Computed values

formula; space group; system; functional; lattice constant a [Å]; lattice constant c [Å]; mean distance from the doped site to its 9 nearest neighbours [Å]; change in volume per atom [%]
K1 Mg4 Sb3; P4/mmm; Ca_Mg, 1 in 16; DFT (r2SCAN); 4.746; 11.12; 3.257; 1.875